Computed values

## amorphous phase of In-Ga-Zn-O with 10:1:1 cation stoichiometry, O atom (bonded to 4 In; 3.53 Å from the defect) at interstitial H (charge +1; as a hydroxyl; nearest metals In at 2.8 Å, Zn at 2.8 Å, In at 2.9 Å, Ga at 3.4 Å and In at 3.7 Å)
r2SCAN meta-GGA results
remark: not checked against measurements; a learned potential made the glass; includes a lasting rearrangement of the glass; without the cell's charged background, about 0.2 eV higher per unit of positive charge; with the core hole its sign may differ
initial-state O 1s core-level shift (CLS) from the mean O binding energy in the defect-free film: -0.08 eV
change in the atom's initial-state O 1s binding energy on introducing the defect: -0.02 eV

## In-Zn-O in the amorphous phase (In:Zn at. ratio 1:1), O atom (bonded to 2 In and 1 Zn; 2.79 Å from the defect) at an O vacancy holding two H (charge 0; as two H on metals; the missing O was bonded to 3 In; nearest metals In at 1.9 Å, In at 2.3 Å, In at 2.4 Å, Zn at 3.2 Å and Zn at 3.3 Å)
r2SCAN meta-GGA results
remark: not checked against measurements; a learned potential made the glass; includes a lasting rearrangement of the glass; with the core hole its sign may differ
initial-state O 1s core-level shift (CLS) from the mean O binding energy in the defect-free film: -0.44 eV
change in the atom's initial-state O 1s binding energy on introducing the defect: -0.25 eV

## amorphous In-Ga-Zn oxide (In:Ga:Zn = 2:1:3), O atom (bonded to 1 In, 1 Ga and 1 Zn; to 2 In, 1 Ga and 1 Zn without the defect; 2.65 Å from the defect) at an O vacancy holding two H (charge +2; as one H on metal and a hydroxyl; the missing O was bonded to 4 In; nearest metals In at 2.2 Å, In at 2.2 Å, In at 2.5 Å, Zn at 3.0 Å and In at 3.1 Å)
r2SCAN meta-GGA results
remark: not checked against measurements; a learned potential made the glass; includes a lasting rearrangement of the glass; without the cell's charged background, about 0.2 eV higher per unit of positive charge; with the core hole its sign may differ
initial-state O 1s core-level shift (CLS) from the mean O binding energy in the defect-free film: 0.00 eV
change in the atom's initial-state O 1s binding energy on introducing the defect: 0.04 eV

## In-Ga-O in the amorphous phase (In:Ga at. ratio 1:5), O atom (bonded to 3 Ga; 2.80 Å from the defect) at an O vacancy (charge 0; the missing O was bonded to 1 In and 2 Ga; nearest metals Ga at 1.4 Å, In at 2.0 Å, Ga at 2.7 Å, Ga at 2.9 Å and Ga at 3.3 Å)
r2SCAN meta-GGA results
remark: not checked against measurements; a learned potential made the glass; with the core hole its sign may differ
initial-state O 1s core-level shift (CLS) from the mean O binding energy in the defect-free film: 0.75 eV
change in the atom's initial-state O 1s binding energy on introducing the defect: 0.08 eV

## amorphous phase of In-Ga-Zn-O with 5:1:3 cation stoichiometry, O atom (bonded to 4 In; 2.88 Å from the defect) at an O vacancy holding one H (charge +1; as H on metal; the missing O was bonded to 4 In; nearest metals In at 2.0 Å, In at 2.0 Å, In at 2.3 Å, In at 3.6 Å and In at 3.6 Å)
r2SCAN meta-GGA results
remark: not checked against measurements; a learned potential made the glass; without the cell's charged background, about 0.2 eV higher per unit of positive charge; with the core hole its sign may differ
initial-state O 1s core-level shift (CLS) from the mean O binding energy in the defect-free film: 0.42 eV
change in the atom's initial-state O 1s binding energy on introducing the defect: 0.23 eV

## amorphous Ga-Zn oxide (Ga:Zn = 5:1), O atom (bonded to 3 Ga; 3.55 Å from the defect) at interstitial H (charge -1; as H on metal; nearest metals Ga at 1.6 Å, Ga at 2.3 Å, Ga at 2.6 Å, Ga at 3.0 Å and Ga at 3.2 Å)
r2SCAN meta-GGA results
remark: not checked against measurements; a learned potential made the glass; usually not the lowest form at this charge; without the cell's charged background, about 0.2 eV higher per unit of positive charge; with the core hole its sign may differ
initial-state O 1s core-level shift (CLS) from the mean O binding energy in the defect-free film: 0.33 eV
change in the atom's initial-state O 1s binding energy on introducing the defect: -0.18 eV

## amorphous phase of In-Ga-Zn-O with 1:4:1 cation stoichiometry, O atom (bonded to 1 In and 2 Ga; 3.49 Å from the defect) (the higher in shift of 2 such) at interstitial H (charge -1; as a hydroxyl; nearest metals Ga at 2.3 Å, Ga at 2.5 Å, Ga at 2.5 Å, Ga at 2.9 Å and In at 3.3 Å)
r2SCAN meta-GGA results
remark: not checked against measurements; a learned potential made the glass; metals trap two of the electrons, and in HSE06 such forms are almost never as stable as charge +1; includes a lasting rearrangement of the glass; without the cell's charged background, about 0.2 eV higher per unit of positive charge; with the core hole its sign may differ
initial-state O 1s core-level shift (CLS) from the mean O binding energy in the defect-free film: -0.13 eV
change in the atom's initial-state O 1s binding energy on introducing the defect: 0.07 eV

## In-Zn-O in the amorphous phase (In:Zn at. ratio 1:5), O atom (bonded to 1 In and 3 Zn; 2.98 Å from the defect) at an O vacancy holding two H (charge +2; as one H on metal and a hydroxyl; the missing O was bonded to 2 In and 2 Zn; nearest metals Zn at 1.9 Å, Zn at 1.9 Å, In at 2.6 Å, In at 2.9 Å and Zn at 3.3 Å)
r2SCAN meta-GGA results
remark: not checked against measurements; a learned potential made the glass; without the cell's charged background, about 0.2 eV higher per unit of positive charge; with the core hole its sign may differ
initial-state O 1s core-level shift (CLS) from the mean O binding energy in the defect-free film: 0.50 eV
change in the atom's initial-state O 1s binding energy on introducing the defect: 0.23 eV

## amorphous phase of In-Ga-Zn-O with 4:1:1 cation stoichiometry, O atom (bonded to 2 In and 1 Ga; 2.68 Å from the defect) at interstitial H (charge -1; as a hydroxyl; nearest metals In at 2.4 Å, Ga at 2.5 Å, In at 2.5 Å, In at 2.6 Å and Zn at 2.7 Å)
r2SCAN meta-GGA results
remark: not checked against measurements; a learned potential made the glass; it may ionize in a larger cell; metals trap two of the electrons, and in HSE06 such forms are almost never as stable as charge +1; includes a lasting rearrangement of the glass; without the cell's charged background, about 0.2 eV higher per unit of positive charge; with the core hole its sign may differ
initial-state O 1s core-level shift (CLS) from the mean O binding energy in the defect-free film: -0.47 eV
change in the atom's initial-state O 1s binding energy on introducing the defect: -0.14 eV

## amorphous In-Zn oxide (In:Zn = 1:3), O atom (bonded to 1 In and 3 Zn; 3.15 Å from the defect) at an O vacancy (charge +2; the missing O was bonded to 1 In and 3 Zn; nearest metals Zn at 2.2 Å, Zn at 2.4 Å, Zn at 2.4 Å, In at 2.6 Å and Zn at 3.1 Å)
r2SCAN meta-GGA results
remark: not checked against measurements; a learned potential made the glass; without the cell's charged background, about 0.2 eV higher per unit of positive charge; with the core hole its sign may differ
initial-state O 1s core-level shift (CLS) from the mean O binding energy in the defect-free film: -0.21 eV
change in the atom's initial-state O 1s binding energy on introducing the defect: 0.11 eV

## In-Ga-O in the amorphous phase (In:Ga at. ratio 3:1), O atom (bonded to 2 In and 1 Ga; 2.41 Å from the defect) at an O vacancy (charge +2; the missing O was bonded to 3 In; nearest metals In at 2.5 Å, In at 2.6 Å, In at 2.9 Å, Ga at 3.1 Å and In at 3.2 Å)
r2SCAN meta-GGA results
remark: not checked against measurements; a learned potential made the glass; includes a lasting rearrangement of the glass; without the cell's charged background, about 0.2 eV higher per unit of positive charge; with the core hole its sign may differ
initial-state O 1s core-level shift (CLS) from the mean O binding energy in the defect-free film: 0.43 eV
change in the atom's initial-state O 1s binding energy on introducing the defect: 0.23 eV

## amorphous phase of In-Ga-Zn-O with 2:3:1 cation stoichiometry, O atom (bonded to 3 In and 1 Zn; 2.75 Å from the defect) at an O vacancy holding one H (charge -1; as H on metal; the missing O was bonded to 1 In, 1 Ga and 2 Zn; nearest metals Zn at 1.8 Å, Zn at 1.9 Å, Ga at 2.1 Å, In at 2.4 Å and In at 3.4 Å)
r2SCAN meta-GGA results
remark: not checked against measurements; a learned potential made the glass; metals trap two of the electrons, and in HSE06 such forms are almost never as stable as charge +1; without the cell's charged background, about 0.2 eV higher per unit of positive charge; with the core hole its sign may differ
initial-state O 1s core-level shift (CLS) from the mean O binding energy in the defect-free film: -0.04 eV
change in the atom's initial-state O 1s binding energy on introducing the defect: 0.13 eV

## amorphous phase of In-Ga-Zn-O with 3:1:2 cation stoichiometry, O atom (bonded to 2 In, 1 Ga and 1 Zn; 3.25 Å from the defect) at interstitial H (charge -1; as a hydroxyl; nearest metals Zn at 2.6 Å, In at 2.8 Å, Ga at 2.8 Å, In at 2.8 Å and Zn at 2.9 Å)
r2SCAN meta-GGA results
remark: not checked against measurements; a learned potential made the glass; it may ionize in a larger cell; metals trap two of the electrons, and in HSE06 such forms are almost never as stable as charge +1; without the cell's charged background, about 0.2 eV higher per unit of positive charge; with the core hole its sign may differ
initial-state O 1s core-level shift (CLS) from the mean O binding energy in the defect-free film: -0.19 eV
change in the atom's initial-state O 1s binding energy on introducing the defect: 0.03 eV

## In-Zn-O in the amorphous phase (In:Zn at. ratio 5:1), O atom (bonded to 3 In and 1 Zn; 3.97 Å from the defect) at an O vacancy holding one H (charge +1; as H on metal; the missing O was bonded to 4 In; nearest metals In at 2.0 Å, In at 2.3 Å, In at 2.5 Å, In at 2.9 Å and Zn at 3.4 Å)
r2SCAN meta-GGA results
remark: not checked against measurements; a learned potential made the glass; without the cell's charged background, about 0.2 eV higher per unit of positive charge; with the core hole its sign may differ
initial-state O 1s core-level shift (CLS) from the mean O binding energy in the defect-free film: -0.11 eV
change in the atom's initial-state O 1s binding energy on introducing the defect: 0.04 eV

## In-Zn-O in the amorphous phase (In:Zn at. ratio 1:2), O atom (bonded to 2 In and 2 Zn; 2.42 Å from the defect) at interstitial H (charge -1; as H on metal; nearest metals Zn at 1.7 Å, Zn at 1.8 Å, In at 2.9 Å, Zn at 3.0 Å and Zn at 3.2 Å)
r2SCAN meta-GGA results
remark: not checked against measurements; a learned potential made the glass; usually not the lowest form at this charge; without the cell's charged background, about 0.2 eV higher per unit of positive charge; with the core hole its sign may differ
initial-state O 1s core-level shift (CLS) from the mean O binding energy in the defect-free film: 0.20 eV
change in the atom's initial-state O 1s binding energy on introducing the defect: -0.42 eV

## amorphous phase of In-Ga-Zn-O with 5:1:6 cation stoichiometry, O atom (bonded to 1 In and 2 Zn; 2.66 Å from the defect) at interstitial H (charge -1; as H on metal; nearest metals Zn at 1.7 Å, In at 1.9 Å, Zn at 2.2 Å, Zn at 3.3 Å and In at 3.5 Å)
r2SCAN meta-GGA results
remark: not checked against measurements; a learned potential made the glass; usually not the lowest form at this charge; without the cell's charged background, about 0.2 eV higher per unit of positive charge; with the core hole its sign may differ
initial-state O 1s core-level shift (CLS) from the mean O binding energy in the defect-free film: -0.64 eV
change in the atom's initial-state O 1s binding energy on introducing the defect: -0.31 eV